Crystal & Symmetry & Case & Theory & Result \\
\hline
As1 Br5 Mg4 & P-62m & - & LDA & c$_{33}$ 90.74 GPa; c$_{44}$ 13.38 GPa; highest Gamma-point phonon wavenumber of the calculated cell 327.9 cm⁻¹; ν$_{VRH}$ 0.390 \\
PbSnSSe & R3m & (11-20) surface, 6.3 Å film & PBEsol & electron affinity χ 3.99 eV \\